Calculated properties

* gamma-molybdenum monocarbide (space group P-6m2, No. 187), +2% biaxial strain in the (0001) plane: DFT-LDA atomic volume 10.4 Å³/atom
* CoNiCuAl2 (space group P3m1): r2SCAN meta-GGA atomic volume 13.0 Å³/atom